First-principles data

CaTc(BO3)2 (R-3, No. 148) by r2SCAN → magnetic moment 0.0 Bohr magnetons per atom